DFT results

fluorinated α-Al2O3(0001), with 15.3 F per nm², reaction Al* + 3 F* + 2 CH3CN(g) → Al vacancy + AlF3(CH3CN)2(g) at a top Al atom (originally bonded to 3 O and 3 F), 1.37 nm² cell | rev-vdW-DF2//r2SCAN+rVV10 (remark: not checked against measurements) | overall reaction energy per atom removed 2.28 eV
α-AlF3(01-12) at its fivefold-coordinated site, reaction Al* + 3 F* + 2 CH3SH(g) → Al vacancy + AlF(SCH3)2(g) + 2 HF(g) at a top Al atom (originally bonded to 5 F), 1.92 nm² cell | HSE06-D3(BJ)//r2SCAN+rVV10 (remark: r2SCAN+rVV10 missed its lab check on which materials etch) | overall reaction energy per atom removed 6.53 eV
HfF4 (100), reaction Hf* + 4 F* + 3 CH3OH(g) → Hf vacancy + HfF(OCH3)3(g) + 3 HF(g) at a top Hf atom (originally bonded to 6 F), 1.52 nm² cell | rev-vdW-DF2//r2SCAN+rVV10 (remark: r2SCAN+rVV10 missed its lab check on which materials etch) | overall reaction energy per atom removed 3.93 eV
ScF3(100) surface at a six-coordinate site, reaction Sc* + 3 F* + HCl(g) → Sc vacancy + ScF2Cl(g) + HF(g) at a top Sc atom (originally bonded to 6 F), 1.62 nm² cell | rev-vdW-DF2//r2SCAN+rVV10 (remark: r2SCAN+rVV10 missed its lab check on which materials etch; includes a rearrangement of the surface; the vacancy's form may be peculiar to r2SCAN+rVV10) | overall reaction energy per atom removed 4.50 eV
MgCl2 (10-14), reaction Mg* + 2 Cl* + 2 iPrOH(g) → Mg vacancy + Mg(OiPr)2(g) + 2 HCl(g) at a top Mg atom (originally bonded to 5 Cl), 1.56 nm² cell | rev-vdW-DF2//r2SCAN+rVV10 (remark: r2SCAN+rVV10 missed its lab check on which materials etch) | overall reaction energy per atom removed 4.67 eV
fluorinated β-Ga2O3(010), with 11.6 F per nm², reaction Ga* + 3 F* + NH3(g) → Ga vacancy + GaF3(NH3)(g) at a top Ga atom (originally bonded to 3 F and 2 O), 1.37 nm² cell | r2SCAN+rVV10 (remark: not checked against measurements; the surface is metastable, as it has a lower form) | overall reaction energy per atom removed 3.24 eV
solid LaF3 in P-3c1, etch reaction LaF3(s) + 3 HBr(g) → LaBr3(g) + 3 HF(g) | RPBE//r2SCAN+rVV10 (remark: only r2SCAN+rVV10 has a lab check's verdict) | overall reaction energy per atom removed 2.57 eV
amorphous HfF4, reaction Hf* + 4 F* + H(Me2amd)(g) → Hf vacancy + HfF3(Me2amd)(g) + HF(g) (Me2amd = N,N'-dimethylacetamidinate) at a top Hf atom (originally bonded to 6 F), 1.39 nm² cell | rev-vdW-DF2//r2SCAN+rVV10 (remark: r2SCAN+rVV10 missed its lab check on which materials etch; one site of one small amorphous model) | overall reaction energy per atom removed 2.47 eV